First-principles data

| formula | symmetry | system | theory | remark | semilocal ionization energy [eV] | electron affinity Eea calculated with a semilocal XC functional [eV] |
|---|---|---|---|---|---|---|
| chalcopyrite silver aluminium telluride(110) | - | - | r2SCAN+rVV10 | - | 5.38 | 3.67 |
| pyrochlore praseodymium stannate(211) | - | atoms: as cut | r2SCAN+rVV10 | 4f levels left out | 5.53 | 2.00 |
| Ca3(PO4)2 | R-3m | (0001) surface, atoms: as cut | DFT (r2SCAN) | - | 3.58 | -2.72 |
| cadmium diarsenide(411) | I4122 | against: water | r2SCAN+rVV10 | from the mean of two unlike faces | 5.13 | 4.51 |
| AZTS(102) | I-42m | against: GaAs | r2SCAN+rVV10 | - | 5.89 | 5.24 |
| ilmenite cadmium titanium oxide(01-12) | R-3 | against: CdTe | r2SCAN+rVV10 | - | 6.70 | 3.22 |
| Mg2C3 | C2/m | (010) surface | DFT (r2SCAN) | - | 4.20 | 2.33 |
| orthorhombic Ca3Mn2O7(010) | Cmc21 | atoms: as cut, against: InP | DFT (r2SCAN) | - | 6.97 | 5.52 |